Calculated properties

compound, symmetry, case, functional, result
Ti₃Mo₃Ge₂Si(101̄0) surface, "P6̄2m, #189", film thickness 18.1 Å, PBEsol, D(E) averaged from about 0.2 eV below to about 0.2 eV above EF 0.803 states/eV per atom
WFe2Al, P4/mmm, "(110) surface, 4.0 Å film", BLYP, D(E) averaged from about 0.2 eV below to about 0.2 eV above EF 1.404 states/eV per atom; spin polarization near the Fermi level -18.38 %; largest local magnetic moment (spin contribution) 1.719 Bohr magnetons
Pt₄NiCu₅ intermetallic, -, "(100) thin film, around 13 Å in thickness, indices relative to the ordered structure's axes, outermost Cu exchanged for Ag", PBEsol, D(E) averaged from about 0.2 eV below to about 0.2 eV above EF 0.814 states/eV per atom; spin polarization near the Fermi level -24.64 %; largest local magnetic moment (spin contribution) 0.691 Bohr magnetons
hafnium iridium silicide (Hf₂IrSi₂), "Immm, #71", -, LDA, D(E) averaged from about 0.2 eV below to about 0.2 eV above EF 0.537 states/eV per atom